Computed values

r2SCANh gives a neutral P vacancy in Ga2PAs (Cm) (under -0.75% of biaxial strain in the (11-20) plane ({110} on the underlying cubic axes), 36-atom cell) (remark: doubtful) a net spin magnetization integrated over the cell of 1 Bohr magnetons.

PBE gives a nitrogen substitutional on oxygen (NO) (next to 1 Hf and 1 Zr) in tetragonal Ba$_{2}$HfZrO$_{6}$ (barium hafnium zirconium oxide) (#123) (16.7% N) a net spin magnetization integrated over the cell of 1 Bohr magnetons and a maximum local spin moment of 0.268 Bohr magnetons.